Simulation summary

When an O atom (neighbours Ga at 1.84 Å (which has 4 O), Zn at 1.89 Å (4 O), In at 2.20 Å (5 O)) in low-density a-InGaZnO4 model with ρ = 5.24 g·cm⁻³ (non-defective cell, melt-quench realization 4, spectrum broadened by 1 eV, photon energies calibrated using the experimental ZnO peak) is calculated with r²SCAN with a full core hole (remark: such values missed their lab check; a learned potential made the glass), the onset of the O K-edge absorption (where the cross-section reaches 0.25 Mb) is 531.68 eV, the centroid of the O K-edge absorption (over 528 to 548 eV) is 538.35 eV, the peak energy of the O K-edge absorption (1st of 3 peaks) is 534.0 eV, the peak energy of the O K-edge absorption (2nd of 3 peaks) is 537.1 eV and the peak energy of the O K-edge absorption (3rd of 3 peaks) is 541.0 eV.